DFT results

Formula	Space group	System	Functional	Remark	Result
the gas-phase reaction PH2(tBu) + H2O → PH(tBu)(OH) + H2	-	-	PBE0-D3(BJ)	-	modulus of the imaginary harmonic frequency of the transition structure 1297 1/cm; interatomic distance between oxygen and hydrogen in the transition state, for the bond that breaks 1.116 Å; interatomic distance between phosphorus and hydrogen in the transition state, for the bond that breaks 1.807 Å; TS H-H distance (new bond) 1.142 Å; internuclear distance of the partially formed P-O bond in the activated complex 1.928 Å
wurtzite aluminum nitride	P6_3mc	nearest-neighbor O_{N}–N_{i} pair, in its lowest form at each charge	r2SCAN meta-GGA	not checked against measurements	lowest eigenvalue of the elastic dipole tensor in charge state 0 (positive for lattice expansion) 7.2 eV; intermediate eigenvalue of the elastic dipole tensor in charge state 0 (positive for lattice expansion) 11.7 eV; largest eigenvalue of the defect force-dipole tensor at charge 0 (positive when the defect expands the lattice) 17.2 eV
gaseous CuI	-	10 Pa in 100 Pa of N2	ωB97M-V//PBE0-D3(BJ)	not checked against measurements; unsure, as CCSD(T) disagrees	log10 of the equilibrium share of formula units existing as monomer at 100 °C -15.4; log10 of the equilibrium share of formula units existing as monomer at 200 °C -10.5; log10 of the equilibrium share of formula units existing as monomer at 300 °C -7.3; log10 of the equilibrium share of formula units existing as monomer at 400 °C -5.0
otherwise H-saturated Si(111)	-	reaction SiH2Cl2(g) → SiHCl2* + H* (dissociative adsorption) at two neighbouring top atoms (bare Si and bare Si), 1.15 nm² cell	r2SCAN+rVV10	-	Si-Si bond length of the newly formed bond in the product 2.34 Å; length of the newly formed H-Si bond in the product 1.49 Å
4H-silicon carbide	P6_3mc	V_{C}, on the quasi-cubic site of C, net spin 1 μB at charge +1 and 0 μB at charge 0, in a metastable form at charge 0	HISS + one-dimensional multiphonon theory with HSE06 coupling	a lower electronic state was found; from an extrapolated curve; other routes probably dominate; such values missed their lab check badly, and real capture can be far faster	electron trapping cross-section at room temperature, direct multiphonon mechanism, trap charge +1 before capture 2.5e-18 cm²
amorphous HfAl2O5	-	over 5 cells of 112 atoms	PBE0-D3(BJ) on r2SCAN+rVV10 geometries	a learned potential made the glass	calculated median Γ-point band gap including tail states 6.43 eV
hydroxylated monoclinic ZrO2(-111) with 4.5 bridging OH nm⁻²	-	reaction [C4H9S]* + Ru(EtCp)2 → EtCp* + [C4H9S]Ru(EtCp) (Ru(EtCp)2 = bis(ethylcyclopentadienyl)ruthenium) at a full inhibitor layer of butanethiol (bound by BuSH + OH* → C4H9S* + H2O; 3.0 per nm²), 1.33 nm² cell, gas at 10 Pa	transition-state theory on HSE06-D3(BJ)//r2SCAN+rVV10	not checked against measurements; no saddle was found; the products lie above the transition state; with estimated vibrations	log10 of the probability of reaction per gas-surface collision at 250 °C -30.7
surface dissociation step NCH2CH2N* + * → NCH2CHN* + H* on Al/Ni-terminated NiAl(110)	-	-	harmonic transition-state theory on RPBE//rev-vdW-DF2	-	log10 of the forward rate constant in s⁻¹ at 200 °C 3.4; log10 of the forward rate constant in s⁻¹ at 300 °C 5.1; log10 of the forward rate constant in s⁻¹ at 400 °C 6.3; log10 k_b (s⁻¹ per site, unit coverages) at 300 °C 8.0
cubic Au4Al	P2_13	r2SCAN structure	PBEsol + Boltzmann transport with a constant relaxation time	the same calculation in r2SCAN missed its lab check on Hall coefficients for a constant mean free path; the mean Hall coefficient's sign depends on the scattering that is assumed	ordinary low-field Hall coefficient R_H at 295 K (negative for electrons) -3.61 ×10⁻¹⁰ m³/C
an adatom of Al on free-standing monolayer phosphorene	-	-	rev-vdW-DF2	not checked against measurements	defect formation energy in the neutral charge state, with the Al chemical potential set by fcc Al 1.35 eV
a single Mo adatom on one layer of pseudomorphic Zn on Cu(111)	-	-	transition-state theory on RPBE with r2SCAN+rVV10's prefactor	not checked against measurements; functionals disagree on its spin; the added element's arrangement is assumed	k_hop per path along the easiest direction (T = 25 °C) 21000 s⁻¹; k_hop per path along the easiest direction (T = 100 °C) 840000 s⁻¹; k_hop per path along the easiest direction (T = 250 °C) 5.7e+07 s⁻¹; k_hop per path along the easiest direction (T = 400 °C) 6e+08 s⁻¹
gas-phase dissociative electron attachment e⁻ + PhNO2 → C6H4NO2 (SMILES O=[N+]([O-])c1[c]cccc1) + H⁻	-	parent molecule: nitrobenzene	r2SCAN-D4//ωB97X-D3(BJ)	not checked against measurements	reaction threshold energy from thermochemistry at 0 K 4.00 eV
reaction Ti(CH3)2Cp2(g) + 2 SiH3N(CH3)2(g) → TiSi2(s) + 2 CH3NCH2(g) + 6 C2H4(g)	-	-	CCSD(T) with measured sublimation enthalpies and rev-vdW-DF2's formation energy of the solid	-	Δ_rH(298 K) 3.23 eV
transition state of the gas-phase reaction MoOF4 + SiF(OSiH3)3 → Mo(OSi(OSiH3)3)F5	-	singlet path; second reactant: a molecular model of a fluoride; surface modeled: silica	ωB97X-V	-	imaginary frequency magnitude 143 1/cm; sum of Hirshfeld atomic charges Σq over the fragment from reactant 1 0.07 e
amorphous Si2N2O slab bearing 1.7 NH2, 3.4 OH and 3.4 NH per square nanometer of surface	-	band of the Si-O stretch of OH bonded to Si (mixed with the motion of the slab's own bonds; the higher in wavenumber of 2 such; 3 modes per cell), 1.2 nm² cell	DFT (PBEsol)	such values missed their lab check in r2SCAN+rVV10; one small patch, and a learned potential made the glass	intensity-weighted average harmonic wavenumber 937 1/cm
fluorinated rutile SnO2(110), with 9.3 F per nm²	-	reaction Sn* + 4 F* + SiH4(g) → Sn vacancy + SnHF3(g) + SiH3F(g) at a top Sn atom (originally bonded to 5 O and 1 F), 1.29 nm² cell	r2SCAN+rVV10	this method missed its lab check on which materials etch; sensitive to the slab's thickness	net reaction energy per atom removed 4.93 eV
fourth transition state in the aqueous cleavage of the Si-O bond of Si(OSiH3)(OH)2-OSiH3 (a cluster model of SiO2) by water (helped by acetic acid)	-	3 further explicit waters, etchant at 1 mol/L, associative path; at this point: Si-O breaks	ωB97M-V/SMD//B3LYP-D4	-	Si(central)–O(leaving) Wiberg index 0.20; partial charge on the central Si from IAO population analysis 1.91 e; net atomic charge of the leaving O from IAO population analysis -0.87 e
amorphous Si3N4 with 4.3 NH2 and 4.3 NH per nm²	-	benzoic acid adsorbed, 1.16 nm² cell	HSE06-D3(BJ)//r2SCAN+rVV10	not checked against measurements; one patch of a glass that a learned potential made; the slab has a lower form	molecular adsorption energy (negative if bound) -1.24 eV
2H-MoS2 (P63/mmc) with V on 4.17% of the Mo sites (7.7×10²⁰ cm⁻³)	-	bulk layered crystal, periodic array of neutral dopants, at the undoped r2SCAN+rVV10 lattice, no spin-orbit coupling	r2SCAN on r2SCAN+rVV10 geometries	the same calculation in HSE06 missed its lab check	optical (conductivity) effective mass of holes 0.900 m₀; unscreened Drude plasma energy 1.09 eV
single In impurity in porous organosilicate glass (SiCOH) with methyl groups numbering two-thirds of the Si atoms	-	charge +1, mean over cells	r2SCAN+rVV10 on r2SCAN geometries	not checked against measurements; the glass is a bond-switching model	energy barrier to migrate 10 Å from the most stable site 0.46 eV
Rh(111) bearing 9.1 terrace F per nm²	-	etch step *RhF + *F → RhF2(g) (the Rh is an adatom, and takes F from the terrace), 0.99 nm² cell	r2SCAN+rVV10	another form of the site takes a further ligand with no barrier; its electronic state is in doubt; r2SCAN+rVV10's magnetism here may be an artefact; the open-shell product is less sure	ZPE correction to the reaction energy toward the non-interacting products -0.02 eV
bare Mo(110)	-	reaction MoCl5 → MoCl4* + Cl* at a full inhibitor layer of ethanol (bound by EtOH → C2H5O* + ½ H2; 5.9 per nm²), 1.54 nm² cell	r2SCAN+rVV10	not checked against measurements; other bonds change too; the inhibitors move aside, over an unknown barrier	E(adsorbed products) − E(separated reactants) -4.04 eV
trigonal RhGe4	P3_121	r2SCAN structure	r2SCAN + Boltzmann transport with a constant mean free path	not checked against measurements	relative resistivity change in a transverse magnetic field (orbital effect, averaged over three axes, B times mean free path of 100 T nm) 2.0 %; relative resistivity change in a transverse magnetic field (orbital effect, averaged over three axes, B times mean free path of 1000 T nm) 76 %; relative resistivity change from orbital motion in a longitudinal magnetic field, averaged over three axes at Bℓ = 100 T nm 1.3 %; relative resistivity change from orbital motion in a longitudinal magnetic field, averaged over three axes at Bℓ = 1000 T nm 44 %
gas-phase reaction RuF4 → RuF3 + F	-	-	a collision-limit estimate on CCSD(T)//PBE0-D3(BJ) with Lindemann falloff	not checked against measurements	log10 of the upper limit to the rate constant in s⁻¹ at 300 °C in 100 Pa of N2 -15.1
Cl interstitial in 4:2:3 (In:Ga:Zn) amorphous In-Ga-Zn oxide	-	at a site where it rests at charge -1 as a chloride ion, with Cl bonded to Zn at 2.62 Å, In at 2.67 Å, Zn at 2.76 Å, In at 2.81 Å, In at 2.97 Å, Fermi level at the conduction band minimum, against ½Cl2	HSE06 hybrid DFT	a learned potential made the glass; not checked against measurements; one site in one model	defect formation energy, q = -1 -1.24 eV
cubic scandium trialuminide	Pm-3m	freestanding 0.71-nm-thick (111)-oriented thin film, 3 atomic layers, with 3.5 H atoms/nm² adsorbed in an ordered layer on the top face, 300 K, current along [10-1]	PBEsol on rescaled r2SCAN geometries	not checked against measurements	ballistic conductance normalised to width 3.21 G₀/nm; specific ballistic conductance G_b/A 0.352 ×10¹⁵ S/m²; specific ballistic conductance (G/A) divided by its bulk value 0.611; electrical conductivity normalized to the bulk value for the same constant relaxation time 0.320; ballistic conductance ratio G/G_clean (same crystallographic direction) 1.06
zinc-blende gallium arsenide	-	Zn_{i}, in the growth that favours it most, with chemical potentials relative to the elements of 0 eV for Zn	r2SCAN with HSE06 band edges	a lower state may be missing; not checked against measurements	defect formation energy at the valence band maximum (q = +2) 1.01 eV; defect formation energy at the valence band maximum (q = +1) 1.86 eV; defect formation energy at the valence band maximum (q = 0) 2.96 eV; formation energy ΔE_f with the Fermi level at the center of the bandgap 2.37 eV
oxygen vacancy in amorphous InGaZnO4	-	mean over samples	HSE06 hybrid DFT	a learned potential made the glass; not checked against measurements; the RPA puts such levels lower in energy	energy separation E_C − E_T for the +2/0 transition between the lowest-energy sites of the two charge states -0.20 eV
Cr(CO)6 precursor or reactant on a fluorinated monoclinic HfO2(-111) surface with 18.3 fluorine atoms per nm²	-	coverage 0.76 per nm², intact	r2SCAN+rVV10	not checked against measurements; the surface is metastable, as it has a lower form; a bond of the surface opens	electronic adsorption energy ΔE_ads, exothermic negative -0.68 eV
bare TiN (100) substrate	-	O atom (bonded to C, and to Ti of the surface) of intact adsorbed MeCHO, coverage 0.86 per nm²	RPBE ΔSCF on r2SCAN+rVV10 geometries	its lab check passed, but had no case like this	binding energy E_b of the oxygen 1s level with respect to the Fermi energy after calibration to one experimental line 530.48 eV
O adsorbed on clean Pt(111), coverage 1.2 nm⁻²	-	removal of one surface atom as Pt(g), 0.80 nm² cell	RPBE//r2SCAN+rVV10	not checked against measurements; an upper bound; r2SCAN+rVV10's magnetism here may be an artefact	ΔE_rem (minimum over sites found, any ligands supplied by the surface) 5.59 eV
fourth intermediate in the aqueous cleavage of the Si-Sn bond of SiF3-SnH3 (a cluster model of SiGeSn) by OH⁻	-	3 further explicit waters, etchant at 1 mol/L, associative path; at this point: with the bond broken and a new group on the center	B3LYP-D4/C-PCM	-	r(Si–Sn_leaving) 4.928 Å